DFT results

compound & space group & system & functional & remark & result \\
\hline
cubic Y2O3 & Ia-3 & interstitial Na, in the growth that favours it most, with chemical potentials relative to the elements of 0 eV for Na & r2SCAN with HSE06 band edges & a lower state may be missing; not checked against measurements & ΔE$_{f}$(q = +1) with the Fermi energy at the VBM -2.27 eV; formation energy with the Fermi level at midgap 0.55 eV \\
Ru & - & Cu–vacancy pair, in the lowest form on its migration path & DFT (r2SCAN) & the same calculation in PBEsol missed its lab check & relaxation volume -5.0 Å³ \\